With r2SCAN+rVV10, we obtain for a 2-atom Ru cluster on bare monoclinic WO3(001) (lowest flat-lying form) (remark: an atom lies within the surface) a min. d(Ru–Ru), intracluster of 2.51 Å, a minimum distance to surface O atoms of 1.96 Å, a cluster net charge from Bader analysis of 1.69 e, a cluster-projected net spin moment, Hirshfeld scheme of 1.8 Bohr magnetons and an adhesion energy relative to the free cluster frozen in its supported geometry (positive = bound) of 5.52 eV.